At the N12 level, a (010)-oriented surface of TiTaMo3 [Fmm2, #42] (6.8-Å-thick slab) (remark: doubtful: the average over energy may be far from the value at the Fermi level itself, and can even change the other way) shows a density of states within about 0.2 eV of the Fermi level of 1.207 states/eV per atom.

According to r2SCAN, PtPd5 [C2/m, #12] has a density of states within about 0.2 eV of the Fermi level of 2.014 states/eV per atom.

At the LDA level, YMn2GeSi [I4mm] shows a density of states within about 0.2 eV of the Fermi level of 0.580 states/eV per atom, a spin polarisation near the Fermi level of -2.05 % and a largest spin moment on one atom of 1.711 μB.

At the LDA level, the (110) surface of Ti2CrRh [P4/mmm] (6.4 Å film) shows a density of states within about 0.2 eV of the Fermi level of 1.192 states/eV per atom, a spin polarisation near the Fermi level of -16.51 % and a largest spin moment on one atom of 1.409 μB.

According to SOGGA, ordered Hf0.5Zr0.5Pd2In [P-6m2, #187] has a density of states within about 0.2 eV of the Fermi level of 0.601 states/eV per atom.

At the r²SCAN+rVV10 level, a (010)-oriented surface of Au6In2Sn [C2/m, #12] (8.0-Å-thick slab) (remark: doubtful) shows a density of states within about 0.2 eV of the Fermi level of 0.306 states/eV per atom.

At the PBEsol level, a slab cut parallel to the (101) plane of HfPt2 (~13 Å slab cut parallel to {301} of the tetragonal parent structure, with Pd occupying the outermost Pt sites) shows a density of states within about 0.2 eV of the Fermi level of 0.428 states/eV per atom.

At the v2-sregTM level, a slab cut parallel to the (110) plane of IrRhZnSn (≈9 Å thick, Ir → Co substitution at the outermost Ir sites) shows a density of states within about 0.2 eV of the Fermi level of 0.400 states/eV per atom, a spin polarisation near the Fermi level of -21.72 % and a largest spin moment on one atom of 1.311 μB.